DFT results

Compound & Space group & Theory & Result \\
\hline
Cu$_{2}$Nb$_{2}$B & P4/mbm & DFT-r2SCAN & energy of formation -0.1 eV per atom \\
CrFeO$_{3}$ & R3c & r²SCAN+U & volume 10 Å³ per atom \\
In2Ga3N5 & P3m1 & DFT-r2SCAN & volume 13 Å³ per atom \\
AlIrMn$_{2}$ & P4/mmm & DFT-r2SCAN & energy of formation -0.5 eV per atom \\